{"formula": "one Ge atom filling a monovacancy 4.6 Å beneath the W(100) surface", "xc": "BEEF-vdW on rescaled rev-vdW-DF2 geometries", "remark": "the same calculation in rev-vdW-DF2 missed its lab check on pure metals", "E_sub (Ge replacing W, solid Ge and W as references) [eV]": 1.59}
{"formula": "aqueous conversion of [Sc(HO2)3(H2O)3] (distorted dodecahedral, singlet, ligand bound by 3 O and 2 OH, protonated at O and coordinated O ×2) to [Sc(HO2)3(H2O)] (pentagonal bipyramidal, singlet, ligand bound by 3 O and 3 OH, protonated at coordinated O ×3)", "case": "balanced by liquid water; ligand, in any protonation state: peroxide", "xc": "PBE0-D3(BJ)/SMD//B3LYP-D4 with no outer waters", "remark": "not checked against measurements", "standard-state Gibbs free energy change (25 °C) [kJ/mol]": -14.0}
{"formula": "wet-chemical Si-Ge bond oxidation in SiGe (SiH2(GeH3)-GeH3 cluster) by aqueous H2O2 containing NH3", "case": "3 further explicit waters, etchant at 1 mol/L, its parts already together, an alternative to the lowest path found, one-step oxidation", "xc": "ωB97M-V/SMD//B3LYP-D4", "remark": "this method missed its lab check; ωB97M-V's barriers for Ge and SiGe are far above those from measured etch rates", "effective activation Gibbs energy at 25 °C (maximum rise above the lowest preceding minimum, reactants included) [kJ/mol]": 97.4}
{"formula": "gas-phase reaction SnCl4 + H2O → SnCl3(OH) + HCl", "xc": "ωB97M-V//PBE0-D3(BJ)", "remark": "not checked against measurements; the barrier from the reactants' complex may be much higher", "enthalpy of activation at 298 K (one step, relative to separated reactants) [kJ/mol]": 61.1, "activation Gibbs energy ΔG‡ at 298 K and 1 bar for a single step, with separated reactants as the zero of energy [kJ/mol]": 100, "activation Gibbs energy ΔG‡ at 500 K and 1 bar for a single step, with separated reactants as the zero of energy [kJ/mol]": 127, "activation Gibbs energy ΔG‡ at 700 K and 1 bar for a single step, with separated reactants as the zero of energy [kJ/mol]": 153}
{"formula": "wurtzite Ga0.75Sc0.25N alloyed with La at 2.08% of the cation sites", "case": "stress-free, Ga35Sc12LaN48 SQS supercell, one configuration", "xc": "HSE", "remark": "this method missed its lab check", "calculated E_gap (counting any defect levels) [eV]": 3.5}
{"formula": "the reaction TaI5* + SiCl3* → TaI4* + SiCl3I* on Si-terminated TaSi2(10-12)", "xc": "RPBE//rev-vdW-DF2", "remark": "this method puts whole depositions too far uphill", "surface reaction energy ΔE, each adsorbate in its own cell [eV]": -0.33}
{"formula": "hydroxyl-terminated α-Al2O3(0001) (bridging OH, 15.3 nm⁻²)", "case": "ordered monolayer of the aminosilane C6H17NSi (O-H* + R-SiMe2(NMe2) → O-SiMe2R* + HNMe2, R = ethyl), molecular coverage 2.04 nm⁻², 2 per periodic cell", "xc": "rev-vdW-DF2", "mean molecule–substrate bond count [per molecule]": 1, "average length of the bonds between the molecule's silicon and surface oxygen [Å]": 1.67}
{"formula": "wurtzite AlN", "sg": "P63mc", "case": "N on Al's site, net spin 1 μB at charge +1 and 0 μB at charge 0", "xc": "HISS", "remark": "from an extrapolated curve; such barriers missed their lab check, and real ones can be far lower", "height of the crossing point above the initial-state minimum in the configuration coordinate diagram, hole capture at q = 0 [eV]": 0.19}
{"formula": "copper", "sg": "Fm-3m", "case": "S(i) migration, at 1 bar S2, assuming a dilute solution and no compound formation", "xc": "r2SCAN+rVV10 + harmonic transition-state theory on rescaled r2SCAN geometries and vibrations", "remark": "not checked against measurements; the small cell strains the saddle, raising its energy", "log₁₀ of the permeability Φ (atoms m⁻¹ s⁻¹) at 100 °C": -19.3, "log₁₀ of the permeability Φ (atoms m⁻¹ s⁻¹) at 400 °C": -2.7, "log₁₀ of the permeability Φ (atoms m⁻¹ s⁻¹) at 800 °C": 5.1}
{"formula": "CsCl-type RuAl Σ3 (112)[1-10] symmetric tilt boundary with interstitial N", "case": "GB solute coverage = 1.15 atoms nm⁻²", "xc": "GGA-PBEsol", "remark": "not checked against measurements", "E_seg (best site, relative to the matching site in bulk RuAl, negative if bound) [eV]": -1.06}
{"formula": "In-substituted AlN in the layered hexagonal phase, kept flat, with In at 8.33% cation-site occupancy", "case": "εxx = εyy = +3% referred to the wurtzite phase's (0001) plane, one SQS realization, Al44In4N48", "xc": "r2SCAN+rVV10", "average Bader charge per Al atom [e]": 2.52, "average Bader charge per In atom [e]": 1.66, "average Bader charge per N atom [e]": -2.45}
{"formula": "hydrogen interstitial (H_i) in amorphous Ga2O3", "case": "charge -1, H bonded to an O whose Ga neighbours lie at 1.91 and 2.00 Å, next O at 2.44 Å from the H", "xc": "r²SCAN", "remark": "a learned potential made the glass; this method's wavenumbers just missed their lab check", "ω(O-H), harmonic stretch [cm^-1]": 3787, "bond length d(O-H) [Å]": 0.963, "q_Bader(H) [e]": 0.59}
{"formula": "ZrIr", "sg": "Cmcm", "xc": "RPBE + Boltzmann transport", "remark": "the same calculation in r2SCAN missed its lab check", "phonon-limited electrical resistivity along a at 295 K [μΩ-cm]": 8.06, "ρph along the b axis at 295 K [μΩ-cm]": 43.4, "electron-phonon resistivity at 295 K along [001] [μΩ-cm]": 15.8, "direction-averaged phonon-limited resistivity at 295 K [μΩ-cm]": 14.3}
{"formula": "bare Ru(0001) slab", "case": "reaction [C2H3O2]* + TiCl4 → Cl* + [C2H3O2]TiCl3* at a full inhibitor layer of acetic acid (bound by AcOH → C2H3O2* + ½ H2; 7.6 per nm²), lateral cell area 1.57 nm², under 10 Pa of gas", "xc": "transition-state theory on optB88-vdW//r2SCAN+rVV10", "remark": "not checked against measurements; the adsorbed precursor is ionized, so this holds only at about one per cell; with estimated vibrations", "activation energy of the reaction from the adsorbed state, from the local Arrhenius slope at 250 °C [eV]": 1.99, "log10 of the first-order rate constant for reaction of the adsorbed species, in s⁻¹, at 250 °C": -7.5}
{"formula": "Si3Ge (P-4m2) doped with aluminum to 7.5×10²⁰ cm⁻³ (6.25% of the germanium sites)", "case": "neutral dopants arranged periodically in an ordered alloy, fixed undoped r2SCAN cell, without spin-orbit interaction", "xc": "TASK on r2SCAN geometries", "remark": "the same calculation in HSE06 missed its lab check", "optical effective mass along c of the undoped host in the rigid-band approximation at the same hole concentration [m₀]": 0.314, "m_opt,⊥c of the pristine host under rigid-band hole doping to the same carrier concentration [m₀]": 0.315}
{"formula": "a-InGaZnO4 at a low density of 5.53 g/cm³", "case": "Ga atom (bonded to 4 O; 3.77 Å from the defect) at interstitial H (charge +1; as a hydroxyl; nearest metals In at 2.5 Å, Zn at 2.6 Å, Zn at 2.8 Å, Ga at 2.9 Å and Zn at 3.2 Å)", "xc": "LAK on r2SCAN geometries", "remark": "such values missed their lab check; a learned potential made the glass", "⁷¹Ga C_Q [MHz]": 22.4}
{"formula": "Se + Ag system (two neutral atoms in free space)", "case": "lowest-energy state found, with respect to the isolated atoms", "xc": "scalar-relativistic Hartree-Fock", "remark": "not checked against measurements", "E_int at R = 1.3 Å [eV]": 45.75, "E_int at R = 1.4 Å [eV]": 29.56, "E_int at R = 1.5 Å [eV]": 19.07, "E_int at R = 1.6 Å [eV]": 12.16, "E_int at R = 1.8 Å [eV]": 4.484, "E_int at R = 2 Å [eV]": 1.034}
{"formula": "iron", "sg": "Im-3m", "case": "decohesion at a (110) layer of germanium atoms substituting for iron, Γ_Ge = 4.55 nm⁻² (1 per 4 primitive 2D cells), cell charge q = 0, cleaved between atomic planes spaced by 1.97 Å", "xc": "r2SCAN+rVV10 on rescaled PBEsol geometries", "remark": "not checked against measurements", "change in the work of rigid separation from the pure host value, per germanium atom [eV]": -0.92, "maximum traction under rigid separation (estimated at the PBEsol peak-traction opening) [GPa]": 32.6, "relative change in peak traction with respect to the pure crystal, estimated at the PBEsol peak opening [%]": -6.7}
{"formula": "La–Ti co-doped polar o-phase ZrO2 (Pca2_1) with La on 12.5% and Ti on 6.25% of cation sites, compensated by vacancies on 3.12% of O sites", "case": "stress-free, Zr26La4Ti2O62 SQS supercell, one configuration", "xc": "r²SCAN", "remark": "the polar phase is strongly distorted; linear only in small fields", "mean static k value at fixed strain": 38.7, "static dielectric tensor component ε11 at fixed strain, with 1 along the long axis a": 25.8, "static dielectric constant along b at fixed strain": 37.9, "εcc(0) at fixed strain, c being the polar axis": 52.2}
{"formula": "Si vacancy with added H near the interface of SiO2 on the polar faces of 4H-SiC", "case": "4H-SiC(0001) Si-face/SiO2, interface no. 1, 3.2 Å on the semiconductor side", "xc": "r²SCAN", "remark": "one site in one model; one charge is only metastable; the passivant doesn't stay bonded at the defect; the defect moves or rebonds away from this site; the same calculation in HSE06 missed its lab check", "(+3/+1) charge transition level above the VBM of 4H-SiC [eV]": -0.09}
{"formula": "beta-silicon nitride", "case": "O–C complex (O(N)–C(Si)), charge 0, spin 1/2, on the N site with 3 Si at a mean 1.73 Å, about Cs symmetry, nucleus: N with 1 C at 1.46 Å and 2 Si at 1.76 to 1.78 Å, 1.46 Å from the atom with the most spin, mean of 2 alike", "xc": "r2SCAN on HSE06 geometries", "N↑ − N↓ in the atom's Voronoi cell [electrons]": 0.049}
{"formula": "GaAl7N8", "sg": "Cm", "case": "W on Al's site, an ordered alloy, on the 4b site with 4 N neighbours at a mean 1.89 Å", "xc": "r2SCAN with HSE06 band edges", "remark": "spin-orbit coupling matters here, and is left out; less sure for a partly filled d or f shell; an unsure finite-size correction; the host's gap may be too narrow", "ε(3+/2+) − Ev [eV]": 1.70, "Ec − ε(3+/2+) [eV]": 3.53}
{"formula": "gaseous Ti(NEtMe)2⁻", "case": "doublet, anion of: bis(ethylmethylamido)titanium", "xc": "PBE0-D3(BJ)//ωB97X-D3(BJ)", "electronic energy of the quartet relative to the doublet [eV]": 0.16}
{"formula": "silicon-I", "case": "Ru interstitial, charge -1, spin 1/2, about D2d symmetry, nucleus: Si with 4 Si at 2.35 to 2.36 Å, 4.48 Å from the atom with the most spin, mean of 4 alike", "xc": "HSE", "remark": "the isotropic part lacks core polarization", "²⁹Si a_iso [MHz]": 4.03, "axial spin-dipolar term b of the ²⁹Si A-tensor (A∥ = a_iso + 2b) [MHz]": -0.45}
{"formula": "regular Al–O bond near the a-Al2O3/bixbyite In2O3(001) interface", "case": "0.4 Å into the amorphous Al2O3 from interface 1, total charge 0, reaction: Al-O + H2O → Al-OH + H-O", "xc": "r2SCAN+rVV10", "remark": "one path at one site in one model; the bonds that change differ from those named; not checked against measurements", "energy change from the isolated neutral site and gaseous H2O to the initial state [eV]": -0.16, "apparent reaction barrier measured from the isolated neutral site and gaseous H2O [eV]": 1.08, "final-state energy, EFS, with the bare neutral site and H2O in the gas phase as the energy zero [eV]": 0.12}
{"formula": "amorphous In-Ga-Zn oxide (In:Ga:Zn = 2:1:1)", "case": "O atom (bonded to 2 Ga and 1 Zn; to 1 In, 2 Ga and 1 Zn without the defect; 1.97 Å from the defect) at interstitial H (charge -1; as a hydroxyl; nearest metals Ga at 2.4 Å, Ga at 2.7 Å, In at 2.7 Å, Ga at 2.8 Å and Ga at 3.1 Å)", "xc": "r²SCAN", "remark": "not checked against measurements; a learned potential made the glass; the structure isn't a minimum in HSE06; it may ionize in a larger cell; metals trap two of the electrons, and in HSE06 such forms are almost never as stable as charge +1; without the cell's charged background, about 0.2 eV higher per unit of positive charge; with the core hole its sign may differ", "O 1s binding energy shift without final-state effects, relative to the O average in the defect-free film [eV]": -0.12, "initial-state O 1s core-level binding energy shift relative to the same atom in the defect-free structure [eV]": -0.72}
{"formula": "bare Ge(100), with buckled dimers (p(2×2))", "case": "etch step (*Ge)2(*GeF)GeF → the surface without it + GeF2(g) (GeF2 leaving, with its neighbour's F; once the site has reacted with 1 F2), 1.28 nm² cell", "xc": "r2SCAN+rVV10", "remark": "this method missed its lab check on barriers; a lower path may exist; for the first to leave a perfect terrace; it's only for a move to another site; the saddle may be that of another motion", "overall activation energy with desorption included, taken as the largest climb from any state to a later one [eV]": 3.29}
{"formula": "one HCl molecule on free-standing monolayer h-BN with a ten-atom hole (two fused rings) whose 8 rim atoms each carry one H", "case": "the relaxed defect's two sides differ, and one is called the upper", "xc": "r2SCAN+rVV10", "remark": "r2SCAN+rVV10 missed its lab check on the few such cases measured", "ETS − E_sheet − E_gas for permeation [eV]": 0.187, "adsorption energy (in its physisorption well on the upper side, negative if bound) [eV]": -0.240, "adsorption energy (in its physisorption well on the way out below, negative if bound) [eV]": -0.242, "barrier to pass through the sheet from its physisorption well on the upper side [eV]": 0.43}
{"formula": "cyclic surface species cyclo[CH2CH2CH2CHCH] on the mixed aluminum/nickel-terminated NiAl(110) face", "xc": "rev-vdW-DF2", "remark": "this method missed its lab check on binding energies", "adsorption free energy in the harmonic approximation at 200 °C and 10 Pa [eV]": 0.67, "adsorption free energy in the harmonic approximation at 300 °C and 10 Pa [eV]": 0.90, "adsorption free energy in the harmonic approximation at 400 °C and 10 Pa [eV]": 1.14}
{"formula": "Pd + Sn system (two neutral atoms in free space)", "case": "lowest electronic state found, head-on collision, vs. center-of-mass energy", "xc": "scalar-relativistic PBE0", "remark": "not checked against measurements", "classical turning point at 1 eV [Å]": 1.925, "classical turning point at 3 eV [Å]": 1.846, "classical turning point at 10 eV [Å]": 1.685, "classical turning point at 30 eV [Å]": 1.480, "classical turning point at 100 eV [Å]": 1.219, "classical turning point at 300 eV [Å]": 0.965}
{"formula": "the reaction Ir(EtCp)(cod)* → Ir(cod)* + (EtCp)* on Ir(111) precovered with 5.0 O per nm²", "case": "1.61 nm² cell, cod: 1,5-cyclooctadiene", "xc": "rev-vdW-DF2", "remark": "the saddle is mainly another motion than the bond's breaking", "transition-state Ir–C bond length for the bond being broken [Å]": 2.16, "TS imaginary mode frequency with a frozen slab (absolute value) [cm^-1]": 41, "net QTAIM charge on the adsorbate in the transition state [e]": 0.55, "ZPE correction to the forward barrier [eV]": -0.08}
{"formula": "gaseous PtOBr2⁻", "case": "doublet, anion of: dibromooxoplatinum", "xc": "ωB97X-D3(BJ)", "zero-point vibrational energy [eV]": 0.094}